Calculations on 2H-WSe2 (P63/mmc) substitutionally doped with bromine to 3.2×10²⁰ cm⁻³ (1% of the selenium sites) (bulk layered crystal, periodic array of neutral dopants, at the undoped r2SCAN+rVV10 lattice, no spin-orbit coupling) with LAK on r2SCAN+rVV10 geometries (remark: not checked against measurements) yield a shift of the valence band edge on doping (aligned at the host's cores) of -0.016 eV, a spectral weight kept by the valence band edge of 99 %, a share of the valence band edge on Br of 0.1 %, a shift of the conduction band edge on doping (aligned at the host's cores) of -0.052 eV, a spectral weight kept by the conduction band edge of 90 % and a share of the conduction band edge on Br of 1.7 %. Calculations on the removal of one surface atom as GeBr2(g) on Ge(110), with one H on each top Ge atom, after replacing 6.6 H per nm² by Br (1.36 nm² cell) with rev-vdW-DF2//r2SCAN+rVV10 (remark: not checked against measurements; an upper bound) yield a removal energy (at the easiest site found, with any ligands taken from the surface) of 1.78 eV. With G0W0@ωB97X-D3(BJ)//ωB97X-D3(BJ), we obtain for gaseous MnO(OH)2 (name: dihydroxooxomanganese) (remark: not checked against measurements) a binding energy of occupied level 13 (counted from the highest, with levels of like energy grouped) of 14.1 eV, a binding energy of occupied level 14 (counted from the highest, with levels of like energy grouped) of 14.4 eV, a binding energy of occupied level 15 (counted from the highest, with levels of like energy grouped) of 14.8 eV, a binding energy of occupied level 16 (counted from the highest, with levels of like energy grouped) of 15.0 eV, a binding energy of occupied level 17 (counted from the highest, with levels of like energy grouped) of 17.2 eV and a binding energy of occupied level 18 (counted from the highest, with levels of like energy grouped) of 17.3 eV. With rev-vdW-DF2, we obtain for Al(C2H5)3 adsorbed on Al-terminated Al3Ti(110) precovered with 17.9 Ti per nm² (1.4 nm² cell) (remark: the program warned about an electronic state; an adsorbed state may be short-lived; it may split as it lands) a shortest bond from adsorbate Al to surface Ti of 2.71 Å, a shortest bond from adsorbate C to surface Ti of 2.24 Å, a shortest bond from adsorbate H to surface Ti of 2.03 Å, a longest Al-C bond length within the adsorbate of 2.30 Å, a longest C-C bond length within the adsorbate of 1.54 Å and a C-H bond length within the adsorbate of 1.15 Å. Calculations on the band of the antisymmetric Sn-C stretch of CH3 bonded to Sn (2 modes per cell) at the reacting site before the step O-SnMe3* + H2O → O-SnMe2(OH)* + CH4 (earlier: SnMe4 binds at O-H and loses Me as CH4) on amorphous InGaZnO4 with 6.9 OH per nm² (1.2 nm² cell) with rev-vdW-DF2 (remark: such values missed their lab check in r2SCAN+rVV10; one small patch, and a learned potential made the glass) yield a harmonic wavenumber (intensity-weighted mean) of 515 cm-1. With ωB97M(2) with measured sublimation enthalpies, we obtain for the reaction 2 WOF4(g) + 3/4 Si2H6(g) → W(s) + WO2F2(g) + 3/2 SiF4(g) + 9/4 H2(g) (remark: the same calculation in ωB97M-V missed its lab check) a reaction enthalpy at 298 K of -5.15 eV. With HSE06-D3(BJ)//r2SCAN+rVV10, we obtain for the etch step *GaCl + HF(g) → *GaCl-F + H (on 1 N) (HF splitting its H-F bond) on GaN(0001) with three Cl for every four top Ga atoms (at a site where one Ga atom starts bonded to N at 1.94, N at 1.95, N at 1.97, Cl at 2.17 Å, 1.05 nm² cell) (remark: not checked against measurements; a barrierless path may exist; a higher saddle may lie on the way; the polar slab has an unscreened field; the saddle covers only a later part of the step; the saddle covers only part of the step) a reverse barrier of 0.56 eV. Calculations on the gas-phase ion-pair formation e⁻ + TeCl(OSiMe3) → TeCl⁻ + OSiMe3⁺ (rearranged) + e⁻ with B2GP-PLYP-D3(BJ)//ωB97X-D3(BJ) (remark: not checked against measurements) yield a thermochemical threshold energy at 0 K of 6.56 eV. Calculations on RP Ba4Hf3O10 ((001) film at +2% biaxial strain, space group Cmce) with GGA-PBEsol (remark: not checked against measurements; functionals give different space groups) yield a strain energy relative to the stress-free cell of 197.5 meV per formula unit and a mean in-plane stress (positive if tensile) of 5.8 GPa. Calculations on an O interstitial in C-type Y2O3 (net spin 0 μB at charge +2 and 1 μB at charge +1) with HSE06 (remark: the host itself traps this carrier about as well) yield a transition level above valence band (+2/+1) of 0.50 eV and a transition level below conduction band (+2/+1) of 5.16 eV. With optB88-vdW//rev-vdW-DF2, we obtain for CH adsorbed on the silicon-terminated (112) face of tetragonal WSi2 already covered with 4.8 chlorine atoms per square nanometer (1.24 nm² cell) (remark: the same calculation in rev-vdW-DF2 missed its lab check on clean surfaces) a formation energy (against CH4(g) and H2(g)) of 0.77 eV. With RPBE, we obtain for hcp-Hf symmetric tilt GB, GB plane (11-26), tilt axis [1-100] (remark: not checked against measurements; a lower structure may exist) a work of separation of 2.90 J/m². With transition-state theory on r2SCAN+rVV10, we obtain for a single Ir adatom at a B-type step on Ir(111) with Zn in every other edge site (remark: this method missed its lab check on barriers; the adatom is metastable, as it's lower once it enters or rearranges the surface; the added element's arrangement is assumed; the prefactor is assumed, and may be tenfold off) a rate per path of descending the step by exchange (25 °C) of 16000 s⁻¹, a rate per path of descending the step by exchange (100 °C) of 680000 s⁻¹, a rate per path of descending the step by exchange (250 °C) of 5.1e+07 s⁻¹ and a rate per path of descending the step by exchange (400 °C) of 5.6e+08 s⁻¹. With r²SCAN, we obtain for a defect pair of a substitutional Sc impurity at the Hf site and an O vacancy defect in monoclinic HfO2 (on the O site with 3 Hf neighbours at a mean 2.08 Å, net spin 0 μB at charge +1 and 1 μB at charge 0, in a metastable form at charge 0) (remark: such energies were too low in their lab check) a vertical emission energy if radiative (electron capture at charge +1) of 0.16 eV and a vertical photoionization energy (electron release from charge 0) of 2.53 eV. With r2SCAN+rVV10, we obtain for the band of the O-H stretch of weakly hydrogen-bonded OH bonded to Hf and Si (one mode per cell) at the reacting site after the step O-HfI3* + H2S → O-HfI2(SH)* + HI (earlier: HfI4 binds at O-H and loses I as HI) on alpha-cristobalite SiO2 (101) surface carrying 4.9 × 10¹⁴ single silanols/cm² (1.6 nm² cell) (remark: the product may have lower forms) a mean length of the stretching bonds of 0.975 Å, a Cartesian force constant between the bond's two atoms (along the bond) of 44.2 eV/Å² and a hydrogen-bond length from H to O of 2.38 Å. Experimentally, Co (phase not stated) has a mean surface energy of 2.282 J/m² (high temperature, printed temperature unit doubtful). Calculations on a hexagonal Co(30-31) slab (P63/mmc, no. 194) (unreconstructed, terrace ending in a close pair of planes, vicinal to (10-10), second lowest-energy edge termination in PBEsol, whose least coordinated atom is Co with 6 neighbours) with GGA-PBEsol (remark: not checked against measurements) yield a surface energy of 3.02 J/m2.